| formula | symmetry | system | theory | nearest-neighbour distance dNN of O (neighbour: B), charge +2 [angstrom] | distance of the O atom from the lattice site, charge +2 [angstrom] |
|---|---|---|---|---|---|
| B4C | Cm | O on C's site, on the 2a site with 4 B neighbours at a mean 1.56 Å | r²SCAN | 1.52 | 0.26 |